We ran PBEsol on the (101̄0) surface plane of cadmium sulphide (CdS) (P6₃/mmc) (film 9.9 angstroms in thickness) and found that its valence band maximum below the vacuum level is 5.71 eV. In experiments on CdS (P63mc), the ionisation energy is 7.21 eV.

We ran LDA on the (11-20) surface of InGaSbAs (R3m) (8.6 Å film) and found that its valence band maximum below the vacuum level is 4.92 eV.

We ran LDA on the indium gallium aluminum phosphide InGaAl₄P₆ (P3m1) and found that its direction-averaged hole mass m_h (harmonic mean) is 0.360 m₀, its polycrystalline shear modulus in the Voigt-Reuss-Hill approximation is 46.87 GPa, its E_Hill is 118.9 GPa, its elastic stiffness coefficient c11 is 156.3 GPa, its elastic stiffness coefficient c12 is 54.07 GPa and its elastic stiffness coefficient c13 is 44.64 GPa.

When the (100) surface plane of potassium lanthanum titanium oxide KLaTi₂O₆ (I4̄2m) (film 10.9 angstroms in thickness) is calculated with PBE, the E_vac − E_CBM is 3.72 eV.